## CoAg in P-6m2, (11-20) surface, 6.7 Å film
PBEsol results
work function: 4.4 eV